First-principles data

Within CCSD(T)//ωB97X-D3(BJ), the gas-phase ligand exchange MoH2Cl3 + SiH4 → MoH3Cl2 + SiH3Cl (remark: not checked against measurements) is found to have a reaction enthalpy ΔHr (298 K) of 15.8 kJ/mol.
Ta in an interstitial position in cubic gallium arsenide (charge +2, spin 3/2, about Td symmetry, nucleus: As with 4 Ga at 2.48 to 2.54 Å and 1 Ta at 2.84 Å, 2.84 Å from the atom with the most spin, mean of 6 alike) was studied in DD-PBE0 on HSE06 geometries, where its arsenic-75 quadrupolar coupling constant CQ equals -27.4 MHz and its Voronoi atomic spin population ρ equals 0.112 electrons.
water-induced Mo–O bond scission in aqueous MoO2(OH)-OMoO2OH (a molecular model of MoO3) (microsolvated by 6 additional waters, hydrolysis in pure water) was studied in LC-ωPBE-D3(BJ)/SMD//B3LYP-D4 (remark: this method missed its lab check; the metal has fewer neighbors than in many solids, so may react far more easily than its film; the metal may hold too few waters; ωB97M-V's barriers on metals are below measured ones; forms with a further bridge, which can be much lower, were left out), where its Δ‡G at 25 °C (greatest increase from the reactants or any preceding local minimum) equals 53.9 kJ/mol and its per-bond log10 TST rate (rate in s⁻¹) in water alone at T = 25 °C equals 3.4.
An In atom (bonded to 6 O; 3.72 Å from the defect) at interstitial H (charge -1; as H on metal; nearest metals In at 1.8 Å, In at 2.7 Å, Zn at 2.8 Å, Zn at 2.9 Å and Zn at 3.5 Å) in amorphous phase of In-Ga-Zn-O with 2:1:1 cation stoichiometry was studied in r2SCAN meta-GGA (remark: not checked against measurements; a learned potential made the glass; usually not the lowest form at this charge; without the cell's charged background, about 0.2 eV higher per unit of positive charge; with the core hole its sign may differ), where its initial-state contribution to the In 1s binding energy shift from the average over In atoms in the defect-free film equals -0.16 eV and its initial-state contribution to the In 1s binding energy shift, referenced to the same atom with no defect present equals 0.01 eV.
a single Ta adatom at a B step (with a triangular microfacet) of Pd(111) was studied in r2SCAN+rVV10 (remark: this method missed its lab check on metal adatoms; the adatom is metastable, as it's lower once it enters or rearranges the surface; the slab's magnetism may be an artefact), where its adsorption energy at the step foot, relative to the free atom (negative = bound) equals -8.939 eV.
Within HSE06 on r2SCAN geometries, a Ga atom (bonded to 5 O; 3.38 Å from the defect) at an O vacancy holding two H (charge 0; as two H on metals; the missing O was bonded to 1 In, 2 Ga and 1 Zn; nearest metals Ga at 2.0 Å, Ga at 2.2 Å, In at 2.3 Å, Zn at 2.8 Å and Ga at 3.4 Å) in amorphous phase of In-Ga-Zn-O with 2:3:1 cation stoichiometry (remark: such values missed their lab check; a learned potential made the glass) is found to have a ⁷¹Ga quadrupolar coupling constant C_Q of 11.3 MHz.
Within LAK on r2SCAN geometries, an O atom (bonded to 3 In; 3.66 Å from the defect) at interstitial H (charge -1; as a hydroxyl; nearest metals Zn at 2.6 Å, In at 2.7 Å, Ga at 3.4 Å, Ga at 3.5 Å and Zn at 3.6 Å) in low-density a-InGaZnO4 (ρ = 5.24 g/cm³) (remark: such values missed their lab check; a learned potential made the glass; metals trap two of the electrons, and in HSE06 such forms are almost never as stable as charge +1; includes a lasting rearrangement of the glass) is found to have an electric quadrupole coupling constant C_Q of the O-17 nucleus of 4.08 MHz.
An ordered monolayer of the phosphonic acid C4H11O3P (R-PO(OH)2 → RPO3H* + H*, R = butyl, H* on a surface anion) on bare tetragonal SrTiO3(001), SrO-ended (packing density 2.2 molecules/nm², 2 per supercell) was studied in rev-vdW-DF2 (remark: this kind of calculation missed its lab check; protons moved, so the layer isn't quite the equation's product; includes a rearrangement of the surface), where its monolayer height, measured from the uncoated surface's highest atom to the molecules' highest atom with H omitted equals 4.4 angstrom.
Within PBEsol ΔSCF on r2SCAN geometries, Li on Al's site next to Sc on Al's site in wurtzite AlN [P63mc] (charge -2, atom: Li with 4 N at 2.00 to 2.06 Å, part of the defect) (remark: such values missed their lab check, which had only other elements) is found to have a Li 1s core-level shift with respect to Li_Al in the -2 charge state of 0.07 eV.
Within r2SCAN meta-GGA, a Si-on-Hf antisite next to a vacant Hf site in zircon-type hafnium silicate (charge -4, C2 symmetry, local vibrational mode: the highest of 3 found about its light atoms, in a phonon gap) (remark: its lab check passed, but had no case like this) is found to have a harmonic wavenumber ν̃ of 786 cm^-1 and a harmonic LVM frequency ω with ³⁰Si instead of ²⁸Si as the defect Si atom of 779 cm^-1.
Within ωB97X-D3(BJ), the post-reaction complex of the ligand exchange IrH3F3 + AlH3 → IrH4F2 + AlH2F in the gas phase (quartet spin state) is found to have a r(Ir–F) of the scissile bond of 3.90 angstrom, an iridium-fluorine bond order from Mayer analysis for the bond that the reaction breaks of 0.00, a r(Al–H) of the scissile bond of 3.61 angstrom, an aluminum-hydrogen bond order from Mayer analysis for the bond that the reaction breaks of 0.00, an Ir–H distance (bond formed in the reaction) of 1.63 angstrom and an Ir-H MBO (bond formed on reaction) of 0.81.
Within TASK on r2SCAN geometries, Bi-doped β-Ga2O3 (C2/m, 1.67% of Ga sites substituted, 6.3×10²⁰ cm⁻³) (periodically repeated neutral dopants, site with 6 O neighbors, r2SCAN lattice constants of the pristine host, no SOC) (remark: not checked against measurements) is found to have a calculated average in-gap impurity band energy relative to the VBM of 1.35 eV, a calculated lowest energy of the dopant-induced band in the gap, referenced to the top of the valence band of 1.32 eV, a calculated E_top − E_VBM for the impurity band in the gap of 1.36 eV, an electron occupancy of the impurity band in the bandgap of 100 %, a proportion of the impurity-induced gap states residing on bismuth of 28 % and a degree of localisation of the in-gap impurity band on the atoms neighbouring Bi of 61 %.
a GaSe-type In2SeTe homobilayer with Te-terminated inner faces and Se-terminated outer faces in AbbA BaaB stacking, In pairs in the middle of each layer (sites labeled bottom to top, uppercase for anions and lowercase for cations) was studied in optB86b-vdW (remark: not checked against measurements; sensitive to the choice of valence shells), where its interlayer separation measured between the facing planes of atoms equals 3.303 angstrom.
Ru(EtCp)2 adsorbed on Ru(10-15) precovered with 1.2 (EtCp) per nm² (1.69 nm² of surface per periodic cell) was studied in r2SCAN+rVV10//rev-vdW-DF2 (remark: the same calculation in rev-vdW-DF2 missed its lab check on clean surfaces; an adsorbate's ring lies on the surface, and has nearly left its metal; an adsorbed state may be short-lived), where its Ead (negative = bound) equals -2.98 eV and its change in E_ads with respect to the pristine surface (positive = less strongly bound) equals 0.66 eV.
Within B3LYP-D4/C-PCM, the first transition state in the aqueous cleavage of the Si-O bond of Si(OSiH3)2(OH)-OH (a cluster model of SiO2) by H3PO4 with H3O⁺ (3 further explicit waters, etchant at 1 mol/L, its parts already together, associative path; at this point: Si-O forms) is found to have a Si(central)–O(leaving) bond length of 1.648 angstrom, an imaginary frequency (absolute value) of 102 cm^-1, a forming Si–O bond distance of 2.123 angstrom and an angle between the incoming and leaving groups at the reaction center of 87 degrees.
an O vacancy near the interface of SiO2 on Si0.75Ge0.25(001) at the in-plane lattice constant of Si (0.9 Å into the Si0.75Ge0.25 from interface 1, total charge 0, reaction: Si-Si + H2O → Si-OH + H-Si) was studied in HSE06 hybrid DFT (remark: one path at one site in one model; the bonds that change differ from those named; not checked against measurements), where its back-reaction barrier, Eb,rev equals 1.42 eV.